Within LDA on r²SCAN+rVV10 geometries, a substrate-free film of 7 cation layers cut parallel to (0001) from a wurtzite-type ZnO crystal (P63mc) (2×2 cell, with 2 × (OH⁻ added on the positive face and H⁺ added on the negative face), doped with 2 N for O and 1 O vacancy per 36 Å² cell, dopants in the outermost cation layer at the polarization's positive face) (remark: the same calculation in r2SCAN+rVV10 missed its lab check; unsure, as the film's gap is nearly or fully closed in r2SCAN+rVV10 with the dopants in the middle) is found to have an energy of segregation from the center of the slab (negative if exothermic) of -1.946 eV per N.
a free-standing (-111) film of 6 cation layers cut from monoclinic (P21/c) Hf0.5Zr0.5O2 (Hf and Zr in alternate planes, with 2 H2O taken up on each face, doped with 2 N for O and 1 O vacancy per 44 Å² cell, dopants in the second cation layer at the face with the higher vacuum level before doping) was studied in LDA on r²SCAN+rVV10 geometries (remark: the same calculation in r2SCAN+rVV10 missed its lab check), where its energy of segregation from the center of the slab (negative if exothermic) equals -0.063 eV per N.